Relaxed structures from a DFT study of an O vacancy near the interface of Al2O3 on As-terminated In0.5Ga0.5As(001)

They can include metastable forms and reference structures, such as a clean host or a free molecule. Learned potentials proposed many of the starting structures, and made any amorphous part.

A reaction's end (Al58As56Ga24H6In24O80), relaxed in r2SCAN:
248
Lattice="11.849 0 0 0 11.7451 0 -0.5169 -0.4714 31.2563" pbc="T T T"
As 0.914 0.711 0.246
As 7.945 2.081 0.253
As 4.242 4.729 0.275
As 8.098 7.698 0.25
As 10.646 4.819 0.378
As 0.668 6.497 0.417
H 5.37 5.715 0.536
As 3.478 9.321 0.623
As 9.581 9.665 0.639
In 11.798 2.76 1.57
In 5.803 8.681 1.568
Ga 2.646 11.431 1.615
Ga 8.527 -0.017 1.749
In 5.717 2.943 1.74
Ga 2.63 5.719 1.872
Ga 9.008 5.919 1.853
In 11.693 8.568 1.857
As 4.104 1.277 3.027
As 10.087 1.373 3.115
As 7.41 4.397 3.143
As 4.178 7.184 3.199
As 7.249 10.161 3.218
As 1.427 4.121 3.288
As 1.384 10.097 3.303
As 10.139 7.268 3.512
Ga 8.703 2.816 4.596
Ga 2.847 2.716 4.671
In 5.72 5.707 4.697
Ga 2.81 8.63 4.688
In 5.659 11.648 4.656
In 11.593 11.603 4.665
In 11.724 5.634 4.777
Ga 8.658 8.739 4.766
As 1.424 1.283 6.129
As 7.329 1.347 6.094
As 4.172 4.19 6.17
As 10.036 4.219 6.174
As 1.458 7.17 6.179
As 7.292 7.219 6.17
As 4.128 10.141 6.161
As 10.044 10.168 6.209
Ga 8.676 -0.1 7.61
In 11.686 2.764 7.607
Ga 2.8 5.687 7.608
Ga 8.68 5.742 7.607
In 11.671 8.646 7.622
Ga 2.764 11.58 7.632
In 5.769 2.761 7.654
In 5.724 8.691 7.655
As 4.147 1.295 9.112
As 10.066 1.321 9.079
As 1.417 4.256 9.082
As 7.334 4.283 9.106
As 4.136 7.165 9.079
As 10.046 7.194 9.095
As 1.413 10.117 9.109
As 7.339 10.173 9.099
Ga 2.785 2.795 10.54
Ga 8.728 2.812 10.523
Ga 2.773 8.609 10.546
In 5.758 -0.142 10.613
In 11.659 -0.144 10.556
In 5.708 5.727 10.585
In 11.63 5.694 10.55
Ga 8.698 8.699 10.563
As 1.391 1.371 12.001
As 7.372 1.402 12.026
As 1.369 7.161 12.013
As 7.309 7.22 12.018
As 4.181 10.041 12.002
As 4.129 4.234 12.07
As 10.078 4.2 12.057
As 10.083 10.155 12.055
Ga 2.796 -0.165 13.312
Ga 8.664 5.707 13.408
Ga 8.766 -0.024 13.481
Ga 2.679 5.668 13.49
In -0.179 8.649 13.516
In -0.162 2.782 13.605
In 5.801 2.836 13.563
In 5.755 8.635 13.604
As 4.144 1.242 14.798
As 1.435 10.245 14.834
As 9.976 7.134 14.88
As 7.421 10.27 14.895
As 4.011 7.111 14.95
As 1.393 4.242 15.145
As 7.326 4.416 15.066
As 10.132 1.333 15.152
Ga 8.797 8.782 16.314
Ga 2.858 8.855 16.293
In 5.639 -0.201 16.372
Ga 2.781 2.519 16.411
Ga 8.705 2.921 16.465
In 11.536 5.782 16.485
In -0.089 -0.239 16.626
In 5.53 5.716 16.586
As 0.76 7.971 17.514
As 6.597 7.977 17.507
H 8.429 0.329 17.76
As 2.119 0.589 17.796
As 7.324 1.37 17.776
As 4.551 3.511 17.772
As 10.645 9.457 17.941
As 4.688 9.607 17.883
As 9.999 4.516 18.256
H 1.078 7.67 18.966
Al 2.996 3.988 19.436
O 9.628 -0.244 19.756
O 1.4 4.707 19.774
O 6.902 5.901 19.799
Al -0.171 3.781 19.891
Al 6.949 7.86 19.891
O 0 1.994 19.983
Al 8.652 5.719 19.968
Al 1.575 1.089 20.079
Al 7.463 1.769 20.201
O 6.963 9.631 20.182
O 4.528 0.39 20.305
O 8.784 7.49 20.43
Al 10.414 1.06 20.503
O 9.144 2.342 20.522
Al 8.347 10.683 20.532
O 3.828 5.197 20.551
Al 5.634 10.847 20.578
Al 4.498 2.007 20.731
O 2.733 2.535 20.665
O 6.096 2.837 20.692
Al 5.497 5.754 20.844
O 7.134 0.184 20.944
Al 2.148 5.871 21.053
O 5.488 7.525 21.055
O 1.159 -0.084 21.287
O 2.66 7.576 21.355
O 11.152 3.897 21.627
O 8.745 4.978 21.603
O 0.408 6.429 21.671
Al 9.852 8.25 21.691
O -0.3 8.93 21.863
O 9.131 9.874 21.904
Al 9.322 3.339 22.004
Al 4.195 8.344 21.95
O 4.751 10.063 21.988
O 10.528 0.725 22.277
Al 1.137 7.926 22.329
Al 6.17 3.36 22.45
O 6.244 5.16 22.388
Al 0.62 10.47 22.38
O 4.413 2.678 22.489
O 2.015 4.79 22.501
O 7.77 2.559 22.615
Al 2.71 3.208 22.72
Al 0.221 4.998 22.68
Al 7.931 5.928 22.914
O 9.326 7.164 23.031
O 1.902 9.458 23.041
Al 11.399 1.861 23.337
O 1.225 2.458 23.316
Al 9.736 10.837 23.255
Al 4.819 11.008 23.555
O 5.905 0.765 23.732
O 10.023 2.937 23.657
O 4.131 7.775 23.669
H 1.533 7.296 23.84
O 11.417 10.775 23.857
O 8.47 0.022 24.015
Al 7.489 1.491 24
O 3.544 0.545 24.079
O 7.1 7.091 24.205
O 6.096 3.187 24.293
Al 4.645 1.967 24.41
O 8.292 4.86 24.365
O -0.37 4.977 24.367
O 6.132 10.014 24.369
Al 2.646 8.637 24.478
O 3.198 3.353 24.607
O 9.06 9.439 24.559
Al 8.818 7.709 24.675
Al 5.415 7.241 24.756
O 3.771 10.017 24.841
Al 9.894 4.224 24.87
Al 7.711 10.454 24.975
O -0.056 1.488 25.054
Al 6.657 4.655 25.096
Al 1.512 2.485 25.212
O 5.107 5.539 25.233
Al -0.12 -0.214 25.422
H -0.131 7.068 25.478
Al 3.025 -0.228 25.645
O 7.91 1.676 25.797
Al 3.611 4.678 25.787
Al 0.658 5.606 25.808
O 2.416 5.936 25.882
O 1.374 10.83 25.949
Al 5.311 9.889 26.004
O 9.405 6.947 26.094
O 2.07 8.439 26.143
O 2.461 1.388 26.228
O 4.966 1.931 26.225
O 0.96 3.795 26.342
O 5.278 8.12 26.298
O 9.856 3.452 26.448
O 10.324 0.024 26.495
Al 9.533 1.659 26.617
O 7.074 10.307 26.605
O 6.793 4.092 26.726
Al 6.564 2.328 26.758
O 4.372 11.139 26.886
Al 10.74 7.438 27.125
O 11.179 9.186 27.239
Al 1.135 9.613 27.302
O 3.585 3.861 27.384
Al 2.269 7.134 27.375
Al 3.536 2.054 27.495
O 0.511 6.472 27.534
Al 5.238 7.62 28.043
Al 10.604 10.753 27.989
Al 1.098 3.544 28.156
O 3.815 6.525 28.203
Al 9.68 3.71 28.334
Al 6.752 4.817 28.334
Al 7.621 10.071 28.293
O 9.403 1.928 28.383
O 6.929 2.07 28.429
O 6.579 6.542 28.362
O 0.452 11.08 28.383
O 8.207 8.51 28.478
O 1.94 8.562 28.537
O 1.861 2.01 28.588
Al 4.754 11.294 28.647
O 11.337 4.111 28.675
O 9.035 11.12 28.708
O 8.442 4.885 28.763
O 10.271 6.772 28.761
O 4.768 9.172 28.766
O 4.477 1.389 28.873
Al 3.628 4.849 28.983
O 1.823 4.911 29.008
Al 8.436 6.868 29.019
O 6.526 11.259 29.023
Al 8.024 0.842 29.224
O 5.417 4.101 29.215
Al -0.011 5.794 29.205
O 3.025 11.071 29.24
Al 1.548 0.396 29.383
Al 3.149 9.311 29.596
Al 5.692 2.372 29.719
H 9.478 9.409 30.465

A reaction's end (Al58As56Ga24H6In24O80), relaxed in r2SCAN:
248
Lattice="11.849 0 0 0 11.7451 0 -0.5169 -0.4714 31.2563" pbc="T T T"
As 0.92 0.734 0.214
As 4.112 4.716 0.183
As 7.937 2.081 0.25
As 8.106 7.728 0.262
As 10.637 4.837 0.42
H 5.221 5.738 0.382
As 0.661 6.503 0.525
As 3.448 9.334 0.609
As 9.585 9.693 0.646
In 5.774 8.713 1.549
In 11.795 2.748 1.566
Ga 2.634 11.45 1.593
In 5.704 2.941 1.682
Ga 8.508 0.001 1.751
Ga 2.618 5.708 1.913
Ga 8.988 5.937 1.873
In 11.67 8.612 1.905
As 4.091 1.294 3.006
As 10.074 1.38 3.113
As 7.371 4.412 3.119
As 4.177 7.188 3.188
As 7.237 10.165 3.209
As 1.411 4.105 3.302
As 1.389 10.129 3.31
As 10.121 7.277 3.53
Ga 8.678 2.824 4.581
In 5.645 11.662 4.642
Ga 2.841 2.712 4.679
In 5.705 5.715 4.703
Ga 2.8 8.633 4.683
In 11.58 11.617 4.676
In 11.713 5.635 4.785
Ga 8.637 8.748 4.776
As 1.416 1.286 6.136
As 7.314 1.355 6.084
As 4.12 10.146 6.149
As 4.161 4.192 6.169
As 10.014 4.22 6.165
As 1.448 7.177 6.174
As 7.277 7.223 6.174
As 10.031 10.175 6.209
Ga 8.662 -0.093 7.608
In 11.668 2.769 7.606
Ga 2.788 5.69 7.608
Ga 8.666 5.744 7.609
In 11.658 8.649 7.623
Ga 2.754 11.576 7.633
In 5.758 2.763 7.656
In 5.709 8.697 7.658
As 4.138 1.292 9.107
As 10.053 1.323 9.076
As 1.403 4.258 9.076
As 7.323 4.283 9.105
As 4.124 7.165 9.076
As 10.036 7.193 9.091
As 1.402 10.116 9.108
As 7.328 10.177 9.095
Ga 2.773 2.793 10.536
Ga 8.716 2.811 10.527
Ga 2.76 8.605 10.549
In 5.747 -0.142 10.617
In 11.646 -0.145 10.556
In 5.696 5.727 10.587
In 11.618 5.694 10.552
Ga 8.686 8.7 10.561
As 1.379 1.371 11.995
As 7.363 1.398 12.027
As 1.359 7.156 12.013
As 7.3 7.217 12.013
As 4.172 10.035 11.997
As 10.071 10.151 12.05
As 4.118 4.228 12.064
As 10.07 4.197 12.055
Ga 2.784 -0.171 13.305
Ga 8.655 5.703 13.408
Ga 8.757 -0.03 13.486
Ga 2.669 5.658 13.491
In -0.193 8.643 13.516
In -0.169 2.779 13.609
In 5.79 2.832 13.566
In 5.745 8.628 13.605
As 4.131 1.231 14.789
As 1.424 10.238 14.825
As 4.002 7.101 14.944
As 9.968 7.127 14.88
As 7.412 10.26 14.893
As 1.388 4.233 15.149
As 7.318 4.412 15.06
As 10.126 1.327 15.151
Ga 2.846 8.848 16.284
Ga 8.783 8.77 16.318
In 5.62 -0.216 16.367
Ga 2.781 2.501 16.419
Ga 8.7 2.921 16.467
In 11.529 5.773 16.489
In -0.089 -0.245 16.626
In 5.518 5.707 16.585
As 0.754 7.962 17.513
As 6.585 7.963 17.512
H 8.414 0.313 17.723
As 2.128 0.558 17.798
As 7.312 1.356 17.756
As 4.567 3.491 17.756
As 10.64 9.452 17.934
As 4.67 9.593 17.874
As 9.999 4.494 18.246
H 1.078 7.672 18.966
Al 3.018 3.945 19.438
O 9.61 -0.223 19.715
O 1.42 4.66 19.734
O 6.904 5.892 19.815
Al -0.145 3.739 19.857
Al 6.944 7.841 19.901
O 0.016 1.948 19.963
Al 8.659 5.71 19.975
Al 1.584 1.028 20.099
Al 7.471 1.75 20.179
O 6.956 9.614 20.186
O 4.527 0.353 20.329
O 8.791 7.488 20.406
Al 10.397 1.073 20.475
O 9.133 2.357 20.502
O 3.833 5.175 20.539
Al 8.348 10.673 20.493
Al 5.639 10.821 20.616
O 2.75 2.489 20.656
O 6.107 2.802 20.7
Al 4.509 1.97 20.76
O 7.141 0.169 20.939
Al 5.494 5.741 20.857
Al 2.139 5.85 21.028
O 5.475 7.51 21.073
O 1.167 -0.165 21.298
O 2.645 7.518 21.462
O 11.164 3.851 21.583
O 8.767 4.97 21.607
O 0.397 6.375 21.568
Al 9.858 8.248 21.677
O -0.286 8.848 21.908
O 9.165 9.893 21.858
Al 9.354 3.33 22.013
Al 4.177 8.308 21.996
O 4.75 10.035 22.022
O 10.484 0.78 22.254
O 6.254 5.135 22.392
Al 0.655 10.362 22.386
O 4.428 2.668 22.493
Al 6.192 3.337 22.454
O 1.999 4.747 22.471
Al 1.082 7.765 22.52
O 7.811 2.567 22.638
Al 0.199 4.986 22.622
Al 2.717 3.184 22.731
Al 7.939 5.901 22.922
O 9.279 7.178 23.001
O 1.887 9.341 23.143
Al 9.744 10.913 23.179
Al 11.414 1.854 23.334
O 1.252 2.397 23.302
Al 4.838 11.01 23.574
O 5.911 0.775 23.734
O 10.116 3.023 23.679
O 4.138 7.745 23.721
O 11.413 10.802 23.794
O 8.496 0.063 24.013
Al 7.487 1.517 24.021
O 3.556 0.528 24.113
O 7.084 7.063 24.218
O 6.134 3.164 24.308
O -0.399 5.217 24.298
Al 4.648 1.963 24.432
O 8.325 4.865 24.387
O 6.173 10.052 24.38
O 9.049 9.458 24.511
O 3.227 3.294 24.602
Al 8.783 7.736 24.633
H -0.241 8.295 24.626
Al 2.717 8.638 24.569
Al 5.411 7.181 24.796
Al 9.988 4.324 24.906
H 11.088 8.746 24.93
O 3.823 10.009 24.858
O -0.05 1.419 25.021
Al 7.751 10.493 24.976
Al 6.689 4.639 25.11
Al 0.858 6.358 25.085
Al 1.526 2.381 25.211
O 5.113 5.482 25.264
Al -0.126 -0.267 25.398
Al 3.045 -0.273 25.678
O 7.904 1.671 25.818
Al 3.569 4.63 25.775
O 2.444 5.922 25.83
O 1.369 10.752 25.923
O 9.467 6.989 26.013
Al 5.374 9.88 26.005
O 2.189 8.412 26.234
O 2.471 1.302 26.288
O 4.948 1.983 26.26
O 0.977 3.621 26.265
O 5.338 8.114 26.307
O 10.316 0.033 26.485
O 9.863 3.472 26.451
Al 9.545 1.677 26.594
O 7.142 10.276 26.612
Al 6.561 2.337 26.773
O 6.828 4.099 26.754
O 0.287 6.759 26.758
O 4.437 11.123 26.887
Al 10.596 7.534 27.216
O 11.13 9.25 27.294
Al 1.119 9.556 27.313
O 3.506 3.881 27.428
Al 2.095 6.939 27.418
Al 3.498 2.06 27.537
Al 1.084 3.656 27.976
Al 5.202 7.619 28.036
Al 10.625 10.83 28.005
O 3.821 6.526 28.188
Al 9.691 3.714 28.297
Al 6.758 4.852 28.346
Al 7.693 10.032 28.291
O 9.382 1.937 28.367
O 6.902 2.041 28.442
O 6.585 6.585 28.415
O 8.387 8.479 28.427
O 0.474 11.14 28.36
O 1.866 2.146 28.632
O 1.645 5.338 28.65
O 1.792 8.448 28.592
O 11.347 4.088 28.717
O 9.054 11.128 28.743
Al 4.753 11.238 28.654
O 8.465 4.918 28.767
O 10.366 6.748 28.814
O 4.707 9.156 28.775
O 4.455 1.355 28.898
Al 3.623 4.906 28.948
O 6.543 11.189 29.025
Al 8.445 6.858 29.091
Al 8.009 0.826 29.215
O 5.417 4.111 29.208
O 2.982 11.044 29.185
Al 1.559 0.467 29.344
Al -0.102 5.713 29.392
Al 3.058 9.272 29.555
Al 5.664 2.37 29.709
H 9.511 9.416 30.478

A reaction's end (Al58As56Ga24H6In24O80), relaxed in r2SCAN:
248
Lattice="11.849 0 0 0 11.7451 0 -0.5169 -0.4714 31.2563" pbc="T T T"
As 0.902 0.732 0.209
As 4.123 4.702 0.182
As 7.931 2.079 0.251
As 10.62 4.804 0.341
As 0.641 6.484 0.322
As 8.061 7.757 0.289
H 5.226 5.726 0.397
As 3.408 9.307 0.586
As 9.58 9.694 0.656
In 11.772 2.756 1.554
In 5.723 8.714 1.578
Ga 2.597 11.424 1.591
In 5.681 2.935 1.684
Ga 8.495 -0.004 1.753
Ga 2.553 5.727 1.819
Ga 9.002 5.902 1.835
In 11.703 8.531 1.818
As 4.068 1.279 2.994
As 10.062 1.377 3.107
As 7.364 4.404 3.103
As 4.132 7.162 3.166
As 7.214 10.168 3.208
As 1.395 4.125 3.268
As 1.349 10.089 3.285
As 10.12 7.269 3.484
Ga 2.82 2.72 4.649
Ga 8.667 2.821 4.573
In 5.624 11.663 4.642
In 5.688 5.708 4.677
Ga 2.779 8.621 4.667
Ga 8.633 8.735 4.747
In 11.566 11.6 4.655
In 11.696 5.635 4.765
As 1.401 1.283 6.11
As 7.301 1.353 6.08
As 4.101 10.136 6.137
As 4.146 4.188 6.153
As 10.004 4.218 6.155
As 1.43 7.169 6.168
As 7.265 7.216 6.15
As 10.016 10.164 6.194
Ga 8.651 -0.101 7.597
In 5.744 2.764 7.645
In 11.659 2.763 7.591
Ga 2.776 5.685 7.597
Ga 8.653 5.741 7.595
In 11.646 8.646 7.615
In 5.7 8.692 7.641
Ga 2.74 11.577 7.616
As 4.126 1.29 9.098
As 10.045 1.317 9.066
As 1.393 4.252 9.069
As 7.312 4.282 9.098
As 4.115 7.162 9.066
As 10.023 7.19 9.084
As 1.391 10.116 9.098
As 7.316 10.171 9.087
Ga 2.765 2.79 10.531
Ga 8.709 2.809 10.516
In 11.611 5.693 10.543
Ga 2.753 8.606 10.538
In 5.738 -0.143 10.606
In 11.639 -0.144 10.551
In 5.688 5.727 10.581
Ga 8.677 8.696 10.556
As 1.375 1.368 11.996
As 7.354 1.397 12.021
As 10.064 4.194 12.048
As 1.352 7.156 12.007
As 7.292 7.215 12.014
As 4.164 10.036 11.993
As 10.065 10.149 12.047
As 4.113 4.227 12.063
Ga 2.783 -0.17 13.31
Ga 8.651 5.699 13.405
Ga 8.75 -0.029 13.479
Ga 2.664 5.66 13.488
In -0.195 8.644 13.515
In -0.173 2.782 13.605
In 5.786 2.83 13.566
In 5.737 8.633 13.601
As 4.131 1.232 14.802
As 1.421 10.241 14.831
As 3.997 7.105 14.946
As 9.965 7.122 14.878
As 7.405 10.265 14.893
As 10.123 1.327 15.146
As 1.385 4.235 15.15
As 7.319 4.408 15.065
Ga 8.779 8.77 16.308
Ga 2.845 8.852 16.291
In 5.628 -0.209 16.384
Ga 2.777 2.506 16.427
Ga 8.704 2.916 16.472
In 11.526 5.773 16.493
In -0.097 -0.24 16.628
In 5.517 5.709 16.582
As 0.742 7.969 17.513
As 6.585 7.964 17.511
H 8.433 0.316 17.748
As 2.109 0.572 17.812
As 7.329 1.358 17.785
As 4.563 3.502 17.765
As 10.625 9.457 17.928
As 4.673 9.593 17.885
As 10.019 4.491 18.271
H 1.058 7.674 18.966
Al 3.022 3.96 19.45
O 9.633 -0.223 19.762
O 1.43 4.685 19.786
O 6.916 5.882 19.811
Al -0.142 3.769 19.921
Al 6.962 7.841 19.894
O 0.022 1.979 20.022
Al 8.668 5.699 19.981
Al 1.59 1.061 20.115
Al 7.498 1.756 20.212
O 6.969 9.618 20.186
O 4.541 0.364 20.329
O 8.799 7.481 20.403
Al 10.419 1.07 20.529
Al 8.359 10.674 20.52
O 9.161 2.357 20.559
O 3.855 5.174 20.56
Al 5.653 10.832 20.612
O 2.766 2.506 20.659
O 6.128 2.803 20.725
Al 4.522 1.98 20.767
Al 5.52 5.729 20.864
O 7.152 0.171 20.959
Al 2.172 5.843 21.068
O 5.507 7.503 21.074
O 1.171 -0.123 21.323
O 2.668 7.559 21.364
O 8.762 4.965 21.616
O 11.186 3.899 21.651
O 0.431 6.382 21.68
Al 9.851 8.24 21.676
O -0.289 8.889 21.805
O 9.144 9.871 21.892
Al 4.206 8.315 21.96
O 4.755 10.041 22.017
Al 9.369 3.349 22.065
O 10.513 0.743 22.306
Al 1.119 7.877 22.325
O 6.262 5.129 22.41
Al 0.606 10.413 22.388
O 4.435 2.656 22.508
Al 6.204 3.327 22.481
O 2.065 4.789 22.53
O 7.829 2.56 22.679
Al 0.258 4.978 22.743
Al 2.741 3.205 22.76
Al 7.946 5.892 22.938
O 9.279 7.169 23.003
O 1.854 9.369 23.095
Al 9.724 10.843 23.245
Al 11.434 1.864 23.34
O 1.242 2.472 23.294
Al 4.827 10.998 23.58
O 5.914 0.761 23.745
O 10.149 3.034 23.727
O 4.134 7.75 23.679
H 1.653 7.121 23.808
O 11.386 10.69 23.838
O 8.473 0.017 24.043
Al 7.495 1.492 24.045
O 3.561 0.495 24.134
O 6.121 3.17 24.324
O 7.09 7.022 24.263
O 8.331 4.852 24.396
O -0.356 5.257 24.405
O 6.131 10.018 24.391
Al 4.654 1.948 24.451
Al 2.664 8.602 24.503
O 9.048 9.42 24.549
O 3.218 3.273 24.623
Al 8.866 7.688 24.666
Al 5.395 7.181 24.773
H -0.323 7.8 24.775
O 3.766 9.951 24.897
O 0.037 1.331 24.96
Al 10.002 4.346 24.958
Al 7.721 10.435 24.978
Al 6.652 4.68 25.091
Al 1.542 2.347 25.224
O 5.03 5.494 25.236
Al -0.126 -0.318 25.407
Al 0.589 6.61 25.403
Al 3.039 -0.301 25.701
O 7.915 1.678 25.83
Al 3.467 4.659 25.768
O 2.241 5.876 25.895
O 1.374 10.712 25.947
Al 5.345 9.848 26.021
O 9.45 6.931 26.088
O 1.874 8.24 26.066
O 2.489 1.272 26.308
O 4.972 1.933 26.261
O 0.951 3.516 26.32
O 5.287 8.086 26.303
O 10.357 0.091 26.513
O 9.84 3.487 26.496
Al 9.538 1.707 26.636
O 7.123 10.22 26.615
O 6.789 4.133 26.736
Al 6.567 2.363 26.764
O 4.433 11.095 26.9
O 0.174 6.709 27.272
O 11.081 9.299 27.325
Al 1.061 9.504 27.281
O 3.548 3.863 27.391
Al 10.267 7.702 27.431
Al 3.528 2.052 27.527
Al 2.125 6.884 27.489
Al 1.088 3.601 28.022
Al 5.201 7.611 28.038
Al 10.666 10.909 28.043
O 3.847 6.499 28.172
Al 6.742 4.862 28.331
O 8.513 8.443 28.301
Al 7.738 10.013 28.269
O 9.41 1.931 28.415
O 6.93 2.055 28.43
Al 9.685 3.722 28.376
O 6.594 6.609 28.432
O 0.525 11.124 28.382
O 1.934 8.492 28.491
O 1.912 2.125 28.668
O 11.353 4.146 28.677
O 1.752 5.251 28.66
O 9.07 11.122 28.745
Al 4.796 11.262 28.657
O 8.417 4.893 28.806
O 4.763 9.151 28.782
O 4.5 1.362 28.886
Al 3.629 4.861 28.937
Al -0.079 5.866 29.028
O 10.2 6.769 28.961
O 6.586 11.174 29.011
Al 8.017 0.824 29.225
O 5.418 4.113 29.204
Al 8.375 6.842 29.179
O 3.052 11.067 29.239
Al 1.604 0.453 29.374
Al 3.12 9.301 29.558
Al 5.695 2.381 29.708
H 9.455 9.438 30.475

A reaction's end (Al58As56Ga24H6In24O80), relaxed in HSE06:
248
Lattice="11.849 0 0 0 11.7451 0 -0.5169 -0.4714 31.2563" pbc="T T T"
As 0.921 0.735 0.214
As 7.945 2.088 0.248
As 4.13 4.727 0.179
As 8.108 7.735 0.272
As 10.645 4.836 0.411
H 5.232 5.756 0.376
As 0.654 6.5 0.518
As 3.44 9.321 0.61
As 9.582 9.688 0.654
In 5.773 8.722 1.542
In 11.801 2.751 1.561
Ga 2.643 11.453 1.586
Ga 8.511 0.004 1.749
In 5.703 2.943 1.673
Ga 2.622 5.717 1.9
Ga 8.991 5.933 1.867
In 11.673 8.612 1.896
As 4.101 1.297 3.001
As 10.082 1.384 3.107
As 7.369 4.409 3.109
As 4.186 7.194 3.177
As 7.234 10.169 3.202
As 1.41 4.114 3.292
As 1.389 10.13 3.298
As 10.13 7.277 3.52
Ga 8.682 2.826 4.577
In 5.649 11.664 4.639
Ga 2.841 2.717 4.672
In 5.709 5.719 4.691
Ga 2.802 8.636 4.676
In 11.585 11.617 4.667
In 11.717 5.64 4.779
Ga 8.64 8.749 4.767
As 1.413 1.29 6.129
As 7.313 1.358 6.081
As 4.126 10.15 6.144
As 4.168 4.199 6.16
As 10.022 4.225 6.16
As 1.446 7.181 6.17
As 7.276 7.224 6.166
As 10.038 10.178 6.2
Ga 8.665 -0.091 7.604
In 5.76 2.77 7.649
In 11.67 2.773 7.602
Ga 2.791 5.695 7.604
Ga 8.67 5.748 7.605
In 11.661 8.655 7.618
Ga 2.756 11.582 7.629
In 5.712 8.7 7.65
As 4.145 1.299 9.104
As 10.06 1.327 9.073
As 1.401 4.263 9.072
As 7.321 4.287 9.101
As 4.131 7.171 9.073
As 10.043 7.199 9.089
As 1.399 10.121 9.105
As 7.326 10.179 9.091
Ga 2.776 2.8 10.535
Ga 8.718 2.815 10.525
In 11.623 5.701 10.549
Ga 2.763 8.612 10.547
In 5.751 -0.137 10.61
In 11.648 -0.14 10.555
In 5.698 5.731 10.583
Ga 8.689 8.704 10.561
As 1.377 1.377 11.995
As 7.36 1.401 12.027
As 1.358 7.162 12.013
As 7.297 7.223 12.013
As 4.18 10.043 11.995
As 4.125 4.235 12.064
As 10.076 4.204 12.052
As 10.077 10.156 12.051
Ga 2.789 -0.162 13.305
Ga 8.653 5.706 13.407
Ga 8.758 -0.025 13.488
Ga 2.673 5.666 13.494
In -0.19 8.648 13.516
In -0.169 2.787 13.606
In 5.791 2.835 13.565
In 5.745 8.635 13.602
As 4.134 1.243 14.797
As 1.428 10.242 14.822
As 4.01 7.114 14.948
As 9.972 7.132 14.878
As 7.402 10.264 14.896
As 1.382 4.242 15.149
As 7.313 4.415 15.062
As 10.131 1.336 15.15
Ga 8.782 8.775 16.311
Ga 2.848 8.858 16.29
In 5.62 -0.205 16.371
Ga 2.776 2.516 16.424
Ga 8.704 2.93 16.472
In 11.527 5.783 16.49
In -0.078 -0.234 16.612
In 5.515 5.712 16.584
As 0.74 7.979 17.5
As 6.578 7.969 17.513
H 8.425 0.319 17.722
As 2.137 0.554 17.794
As 7.318 1.357 17.757
As 4.576 3.494 17.758
As 10.642 9.471 17.911
As 4.684 9.598 17.872
As 10.007 4.496 18.25
H 1.057 7.687 18.953
Al 3.023 3.937 19.449
O 9.599 -0.223 19.724
O 1.426 4.649 19.745
O 6.906 5.896 19.825
Al -0.14 3.73 19.867
Al 6.94 7.838 19.906
O 0.013 1.938 19.966
Al 8.661 5.713 19.983
Al 1.579 1.012 20.101
Al 7.47 1.741 20.183
O 6.954 9.608 20.197
O 4.521 0.34 20.339
O 8.792 7.488 20.411
Al 10.392 1.069 20.481
O 9.13 2.353 20.507
O 3.837 5.168 20.547
Al 8.342 10.671 20.5
Al 5.635 10.812 20.622
O 2.756 2.478 20.665
O 6.104 2.786 20.708
Al 4.51 1.954 20.772
O 7.132 0.161 20.938
Al 5.496 5.738 20.863
Al 2.144 5.838 21.04
O 5.471 7.504 21.082
O 1.15 -0.181 21.295
O 2.644 7.508 21.47
O 11.168 3.838 21.591
O 8.772 4.964 21.61
O 0.406 6.358 21.578
Al 9.843 8.248 21.69
O -0.297 8.829 21.917
O 9.164 9.897 21.863
Al 9.354 3.323 22.017
Al 4.173 8.302 22.004
O 4.747 10.028 22.031
O 10.482 0.776 22.259
O 6.259 5.123 22.393
Al 0.641 10.347 22.385
O 4.431 2.657 22.499
Al 6.193 3.326 22.458
O 2.007 4.739 22.481
Al 1.078 7.751 22.525
O 7.811 2.559 22.643
Al 0.208 4.969 22.63
Al 2.723 3.176 22.729
Al 7.938 5.883 22.926
O 9.249 7.178 23.005
O 1.874 9.331 23.142
Al 9.738 10.916 23.184
Al 11.422 1.852 23.327
O 1.255 2.4 23.297
Al 4.836 11.006 23.582
O 5.912 0.772 23.746
O 10.119 3.014 23.678
O 4.13 7.745 23.729
O 11.403 10.795 23.797
O 8.49 0.056 24.024
Al 7.485 1.515 24.029
O 3.562 0.523 24.119
O 7.07 7.023 24.247
O 6.137 3.163 24.312
O -0.398 5.207 24.301
Al 4.649 1.959 24.439
O 8.331 4.853 24.388
O 6.162 10.046 24.387
O 9.027 9.446 24.511
O 3.227 3.286 24.601
Al 8.765 7.725 24.64
H -0.26 8.309 24.633
Al 2.709 8.641 24.568
Al 5.393 7.17 24.807
Al 9.991 4.308 24.903
H 11.059 8.743 24.939
O 3.816 10.007 24.863
O -0.03 1.41 25.005
Al 7.739 10.485 24.976
Al 6.684 4.653 25.1
Al 0.855 6.358 25.09
Al 1.536 2.375 25.205
O 5.094 5.472 25.263
Al -0.122 -0.265 25.397
Al 3.047 -0.274 25.681
O 7.901 1.674 25.821
Al 3.552 4.621 25.777
O 2.438 5.922 25.836
O 1.369 10.753 25.926
O 9.462 7 26.02
Al 5.368 9.872 26.011
O 2.17 8.408 26.224
O 2.476 1.299 26.288
O 4.946 1.99 26.262
O 0.994 3.613 26.26
O 5.327 8.108 26.312
O 10.331 0.052 26.488
O 9.865 3.465 26.451
Al 9.535 1.68 26.604
O 7.134 10.265 26.612
O 6.826 4.114 26.746
Al 6.558 2.354 26.764
O 0.284 6.759 26.763
O 4.436 11.119 26.886
Al 10.594 7.538 27.217
O 11.126 9.255 27.295
Al 1.114 9.554 27.309
O 3.497 3.879 27.431
Al 2.093 6.942 27.415
Al 3.495 2.059 27.537
Al 1.093 3.655 27.971
Al 5.196 7.618 28.043
Al 10.629 10.837 28.002
O 3.816 6.526 28.192
Al 9.69 3.719 28.299
Al 6.757 4.857 28.341
Al 7.691 10.035 28.288
O 9.376 1.945 28.371
O 6.9 2.046 28.43
O 6.579 6.587 28.423
O 8.379 8.484 28.442
O 0.476 11.133 28.363
O 1.867 2.142 28.629
O 1.8 8.454 28.582
O 11.35 4.088 28.704
O 1.644 5.335 28.651
O 9.051 11.135 28.728
Al 4.754 11.241 28.65
O 8.462 4.923 28.762
O 10.362 6.749 28.811
O 4.709 9.156 28.777
O 4.456 1.355 28.895
Al 3.619 4.906 28.945
O 6.544 11.193 29.021
Al 8.441 6.862 29.094
Al 8.002 0.829 29.207
O 5.418 4.11 29.201
O 2.99 11.046 29.19
Al 1.562 0.464 29.343
Al -0.105 5.711 29.381
Al 3.06 9.275 29.553
Al 5.667 2.372 29.697
H 9.489 9.425 30.483
